{"compound": "NiRhCuZn", "space_group": "F-43m", "system": "neutral Zn vacancy, Zn-rich", "method": "DFT-r2SCAN", "defect formation energy (no ionic relaxation) [eV]": 2.90, "change in total magnetization [μB]": -0.2}
{"compound": "SrBi2O4", "space_group": "C2/m", "system": "neutral missing O atom, 4i site at (0.21, 0, 0.85), O-rich conditions", "method": "r²SCAN+rVV10", "defect formation energy (no ionic relaxation) [eV]": 4.08, "change in total magnetization [μB]": 0.0}
{"compound": "L21 Co2MnGe", "system": "neutral missing Mn atom, in the manganese-rich limit", "method": "DFT-r2SCAN", "remark": "ends as Co on Mn's site beside a vacancy of Co", "defect formation energy (no ionic relaxation) [eV]": 2.62, "change in total magnetization [μB]": -0.8}
{"compound": "RhIn2", "space_group": "P4/mmm", "system": "neutral missing In atom, in the indium-rich limit", "method": "DFT-r2SCAN", "defect formation energy (no ionic relaxation) [eV]": 1.60, "change in total magnetization [μB]": 0.0}
{"compound": "Zr5MnSb3", "space_group": "P-62m", "system": "neutral missing Mn atom, in the manganese-rich limit", "method": "DFT-r2SCAN", "defect formation energy (no ionic relaxation) [eV]": 0.40, "change in total magnetization [μB]": 4.3}
{"compound": "Fe4CoAl2", "space_group": "R-3m", "system": "neutral missing Co atom, in the cobalt-rich limit", "method": "DFT-r2SCAN", "defect formation energy (no ionic relaxation) [eV]": 1.57, "change in total magnetization [μB]": -0.8}
{"compound": "Mg9Si5", "space_group": "P63/m", "system": "neutral Mg vacancy, site 6h at 0.35 0.07 0.25, Mg-rich", "method": "DFT-r2SCAN", "defect formation energy (no ionic relaxation) [eV]": 1.59, "change in total magnetization [μB]": 0.0}
{"compound": "HfCuSi2", "space_group": "P4/nmm", "system": "neutral missing Hf atom, in the hafnium-rich limit", "method": "DFT-r2SCAN", "defect formation energy (no ionic relaxation) [eV]": 4.76, "change in total magnetization [μB]": 0.0}
{"compound": "B-gadolinium oxide", "system": "neutral missing O atom, 2a position, fractional coordinates 0, 0, 0, oxygen-rich environment", "method": "DFT-r2SCAN", "defect formation energy (no ionic relaxation) [eV]": 6.77, "change in total magnetization [μB]": 0.0}
{"compound": "LaCuSb2", "space_group": "P4/nmm", "system": "neutral Sb vacancy, site 2b at 0.75 0.25 0.5, Sb-rich", "method": "r²SCAN+rVV10", "defect formation energy (no ionic relaxation) [eV]": 1.43, "change in total magnetization [μB]": 0.0}
{"compound": "Na2Th(PO4)2", "space_group": "C2/c", "system": "neutral missing P atom, Wyckoff position 8f (0.18, 0.31, 0.15), in the P-rich limit", "method": "DFT-r2SCAN", "defect formation energy (no ionic relaxation) [eV]": 16.47, "change in total magnetization [μB]": 1}
{"compound": "EuHgSn", "space_group": "P6_3mc", "system": "neutral missing Sn atom, in the tin-rich limit", "method": "DFT-r2SCAN", "defect formation energy (no ionic relaxation) [eV]": 1.87, "change in total magnetization [μB]": -0.1}